Computed values

[PBEsol] Cs5AuAsP (R3m, rhombohedral): formation energy per atom = -0.4 eV/atom
[PBEsol] NiZnGa (P42/mmc, tetragonal): single-crystal elastic constant C33 = 257.5 GPa, single-crystal elastic constant C44 = 58.64 GPa, polycrystalline Poisson's ratio ν (Hill average) = 0.298
[r²SCAN] CaY2HfP4 (P2/m, monoclinic), Sc-for-Hf substitution, substitution level 1/4: lattice constant a = 6.812 Å, lattice constant b = 3.950 Å, c-axis length = 6.889 Å, average bond length at the dopant site (6 nearest neighbors) = 2.757 Å, relative variation of the volume per atom = 0.652 %
[r2SCAN+SOC] Hf3Si2 (P4/mbm, tetragonal): DOS near EF (about ±0.4 eV) = 0.621 states/eV per atom
[SevenNet-0 (machine-learned potential)] IrCo7 (R-3m), (11-20) surface, 3.8 Å film: surface energy σ = 2.6 J m⁻²
[r2SCAN+SOC] Y2Pd2Al (P4/mbm, tetragonal) (remark: doubtful: it includes the strain energy of another functional's geometry): formation energy per atom = -0.9 eV/atom
[PBEsol] Sc2ZrNiCu2Ga3 (Amm2, orthorhombic): formation energy per atom = -0.6 eV/atom
[PET-MAD-S 1.6 (machine-learned potential)] 1T-TiS2 (P-3m1) (remark: doubtful: it includes the strain energy of another functional's geometry): formation energy per atom = -1.5 eV/atom; vs measured: formation enthalpy = -407.1 kJ/mol (hexagonal, 298 K)